First-principles data

SiO2/Si0.75Ge0.25(110) interface with the Si0.75Ge0.25 strained to Si, Si dangling bond (backed by three Si, a centre of the Pb family) near the interface, 0.7 Å into the Si0.75Ge0.25 from interface 2, total charge 0, reaction: Si• + H2O → Si-OH + H | r2SCAN (remark: one path at one site in one model; the bonds that change differ from those named; the released atom ends up bonded, not free; the products have a lower arrangement; only H's modes are counted; not checked against measurements) | zero-point correction to the forward barrier (with hydrogen) -0.211 eV | zero-point correction to the forward barrier (with deuterium) -0.149 eV | zero-point correction to the reverse barrier (with hydrogen) -0.072 eV | zero-point correction to the reverse barrier (with deuterium) -0.051 eV | zero-point correction to the reaction energy (with hydrogen) -0.139 eV | zero-point correction to the reaction energy (with deuterium) -0.098 eV
regular N site near the Si4O5N2/Si(001) interface, 0.1 Å into the amorphous Si4O5N2 from interface 2, total charge +1, reaction: H in a bond of the channel → H on the interface's N | r2SCAN (remark: one path at one site in one model; the reactants have a lower arrangement; only H's modes are counted; not checked against measurements) | zero-point correction to the forward barrier (with hydrogen) -0.052 eV | zero-point correction to the forward barrier (with deuterium) -0.037 eV | zero-point correction to the reverse barrier (with hydrogen) -0.185 eV | zero-point correction to the reverse barrier (with deuterium) -0.131 eV | zero-point correction to the reaction energy (with hydrogen) 0.133 eV | zero-point correction to the reaction energy (with deuterium) 0.094 eV